adsorbate-free β-Si3N4(0001), C atom (bonded to H and 2 C) of intact adsorbed RuCp2, coverage 0.67 per nm² | r2SCAN on r2SCAN+rVV10 geometries (remark: the surface is metastable, as it has a lower form; partly dissociated, with a bond stretched by over 18%) | Q_Bader of C (ground state): -0.15 e
amorphous SiO2 terminated with 2.1 OSiMe3 and 2.1 OH per nm², C atom (in C11H20O2; bonded to 3 H and C; one of 6 alike) of reacted 2,2,6,6-tetramethyl-3,5-heptanedione (enol) (turned into C12H23O2 (with CH3 from the slab, on Si)), coverage 0.69 per nm² | r2SCAN on r2SCAN+rVV10 geometries (remark: one small patch, and a learned potential made the glass; the surface is metastable, as it has a lower form; other products may be lower) | Q_Bader of C (ground state): 0.17 e | Bader atomic charge q(C) in the core-hole final state, hole charge counted: -1.09 e | Bader electrons gained by the adsorbate upon core-hole creation (overestimates the charge transfer): 0.10 | max–min spread in initial-state C 1s chemical shifts among like atoms: 0.23 eV
bare Pt(111), C atom (in C5O5W; bonded to O and W; C-O 1.13 Å, C-W 2.04 Å) of the adsorbed product of the step W(CO)6 → W(CO)5* + CO*, coverage 0.94 per nm² | r2SCAN on r2SCAN+rVV10 geometries (remark: the program warned about the relaxation's electronic state; the product may have lower forms) | Q_Bader of C (ground state): 0.98 e
clean (0001) surface of ruthenium, C atom (bonded to H, 2 C and Ru; one of 5 alike) of intact adsorbed RuCp2, coverage 0.99 per nm² | r2SCAN on r2SCAN+rVV10 geometries (remark: partly dissociated, with a bond stretched by over 18%) | Q_Bader of C (ground state): -0.13 e | max–min spread in initial-state C 1s chemical shifts among like atoms: 0.09 eV